DFT-r2SCAN predicts that an In atom (bonded to 5 O at 2.03 to 2.29 Å) in low-density a-InGaZnO$_{4}$ (ρ = 5.53 g/cm³) (defect-free, quenched sample 4) (remark: such values missed their lab check, which had only other elements; a learned potential made the glass) has a quadrupole coupling C_Q of ¹¹⁵In of -216 MHz and a field-gradient asymmetry η of 0.63.